Computed values

## Ca6Al2O (space group C2/m)
HSE06 results
remark: doubtful: it includes the strain energy of another functional's geometry
E_form: -0.72 eV per atom

## NaK2PO4 (space group I-4, tetragonal)
PBEsol results
E_form: -2.24 eV per atom

## TiAgAl2 (space group Fm-3m)
HSE06 results
remark: doubtful: it includes the strain energy of another functional's geometry
E_form: -0.03 eV per atom

## CuRh (space group Pm-3m, cubic)
rVV10 results
E_form: 0.14 eV per atom

## KRbCs2Cl3F (space group Pm, monoclinic)
r2SCAN results
E_form: -2.35 eV per atom

## Zn3Hf (space group P63/mmc, hexagonal)
MACE-MPA-0 (machine-learned potential) results
E_form: -0.21 eV per atom

## PdBaO3 (space group C2/m, monoclinic)
LDA results
remark: doubtful: it includes the strain energy of another functional's geometry
E_form: -1.75 eV per atom

## Al4AsSb3 (space group I-42m, tetragonal)
PET-OMat-S (machine-learned potential) results
E_form: -0.22 eV per atom